DFT results

Mo3Si (Pm-3n, cubic), Bi dissolved, Δμi ≤ 0 and vacancy E_f ≥ 0 as the only bounds on the rich limits, no limits from other compounds by RPBE on r2SCAN geometries (remark: the same calculation in r2SCAN missed its lab check; this route is in doubt) => Q (V_Mo mechanism, equilibrium, Mo-rich, from the most stable site) 5.78 eV, Q (V_Mo mechanism, equilibrium, Si-rich, from the most stable site) 3.74 eV
MoSi2 (I4/mmm), dissolved Fe, rich limits set by the pure elements or spontaneous vacancies, ignoring other compounds by PBEsol on r2SCAN geometries (remark: the same calculation in r2SCAN missed its lab check; may not be converged with the cell's size; this route is in doubt) => Q (V_Mo mechanism, equilibrium, Mo-rich, from the most stable site) 9.83 eV, Q (V_Mo mechanism, equilibrium, Si-rich, from the most stable site) 8.03 eV
MoC (P-6m2, hexagonal), Mn dissolved, Δμi ≤ 0 and vacancy E_f ≥ 0 as the only bounds on the rich limits, no limits from other compounds by optB86b-vdW on r2SCAN geometries (remark: the same calculation in r2SCAN missed its lab check) => Q (V_Mo mechanism, equilibrium, Mo-rich, from the most stable site) 9.16 eV, Q (V_C mechanism, equilibrium, Mo-rich, from the most stable site) 6.77 eV, Q (V_Mo mechanism, equilibrium, C-rich, from the most stable site) 8.71 eV, Q (V_C mechanism, equilibrium, C-rich, from the most stable site) 8.12 eV
AlMo3 (Pm-3n, cubic), Cd dissolved, Δμi ≤ 0 and vacancy E_f ≥ 0 as the only bounds on the rich limits, no limits from other compounds by r2SCAN meta-GGA (remark: this method missed its lab check; this route is in doubt) => Q (V_Mo mechanism, equilibrium, Mo-rich, from the most stable site) 7.08 eV, Q (V_Mo mechanism, equilibrium, Al-rich, from the most stable site) 5.44 eV
Mo2C (Pbcn), dissolved Li, rich limits set by the pure elements or spontaneous vacancies, ignoring other compounds by optB86b-vdW on r2SCAN geometries (remark: the same calculation in r2SCAN missed its lab check) => Q (V_Mo mechanism, equilibrium, Mo-rich, from the most stable site) 5.36 eV, Q (V_Mo mechanism, equilibrium, C-rich, from the most stable site) 5.08 eV
MoN (Pnma, orthorhombic), Na dissolved, Δμi ≤ 0 and vacancy E_f ≥ 0 as the only bounds on the rich limits, no limits from other compounds by optB86b-vdW on r2SCAN geometries (remark: the same calculation in r2SCAN missed its lab check; the perfect host can distort, which makes this less sure; this route is in doubt) => Q (V_Mo mechanism, equilibrium, Mo-rich, from the most stable site) 3.79 eV, Q (V_Mo mechanism, equilibrium, N-rich, from the most stable site) 2.72 eV